First-principles data

Formula; Symmetry; System; Theory; Remark; Result
NbFeAs(100) surface; Pnma; terminated by Nb over Fe; DFT-r2SCAN; -; tensile surface stress τ averaged over in-plane directions 0.9 N/m
HoAu3Al7(10-11) surface; R-3c; terminated by AuAl over Ho and, on the other side, terminated by Al over Al and AuAl; DFT-r2SCAN; -; "γ_avg 1.39 J m⁻²; mean direction-averaged surface stress (tensile positive) 0.7 N/m"
ordered Sr0.5Ca0.5N(31-1) surface; C2/m; terminated by Ca over Sr2N4, from the bulk band edges; DFT-r2SCAN; -; electron affinity 1.90 eV
V2O5; Cc; missing oxygen atom, 4a site at x = 0.52, y = 0.16, z = 0.02, growth conditions giving the lowest defect formation energy; r²SCAN with HSE06 band edges; further charges may be stable; "defect formation energy of the +2 charge state for E_F at the valence band edge -4.14 eV; defect formation energy of the +1 charge state for E_F at the valence band edge -1.96 eV"
CaLaAgTe3; P21/m; Y on Ca's site, in the growth that favours it most; r²SCAN+rVV10 with HSE06 band edges; -; "defect formation energy of the +1 charge state for E_F at the valence band edge -0.80 eV; defect formation energy of the 0 charge state for E_F at the valence band edge 0.43 eV"
Gd2GeO5(100) surface; Pnma; terminated by Ge over O, a half layer of O, a half layer of O and Gd, from the bulk band edges; DFT-HSE06; -; electron affinity 1.74 eV
NiB4O7(110) surface; Cmcm; terminated by BO over 3 O; r²SCAN+U; -; "perpendicular relaxation of the outermost boron atoms away from the slab's central plane -0.32 angstrom; perpendicular relaxation of the outermost oxygen atoms away from the slab's central plane -0.05 angstrom"
Y2Hf2O7 pyrochlore(110) surface; -; terminated by a half layer of O over a half layer of YHf, a half layer of O and YHfO3; DFT-r2SCAN; -; surface formation energy 1.23 J m⁻²
low quartz (SiO2); -; defect pair of oxygen-site carbon and an interstitial fluorine atom; PBE0; "C_O–F_i can rearrange into a lower defect; F_i can rearrange into a lower defect"; "E_bind (positive means attraction) for (C_O-F_i)[+1] formed from C_O[+2] + F_i[-1] 4.96 eV; E_bind (positive means attraction) for (C_O-F_i)[0] formed from C_O[0] + F_i[0] 4.45 eV; E_bind (positive means attraction) for (C_O-F_i)[-1] formed from C_O[0] + F_i[-1] 0.91 eV"
BiBrCl4; C2/c; -; r²SCAN+rVV10; -; "NN Br–Cl separation 2.41 angstrom; NN Bi–Cl separation 2.67 angstrom"
alpha-Si3N4; -; interstitial hydrogen atom, Δμ at the growth limit of lowest defect ΔH_f; r²SCAN with HSE06 band edges; -; "defect formation energy of the 0 charge state for E_F at the valence band edge 3.10 eV; defect formation energy of the -1 charge state for E_F at the valence band edge 6.21 eV"
Ba2InO3F; P4/nmm; missing oxygen atom, crystallographic site 4f, (x, y, z) = (0.75, 0.25, 0.26); r²SCAN with HSE06 band edges; further charges may be stable; "(+2/+1) double donor level above the valence band 1.85 eV; (+2/+1) double donor level below the conduction band 1.77 eV; (+1/0) donor level above the valence band 2.06 eV; (+1/0) donor level below the conduction band 1.57 eV"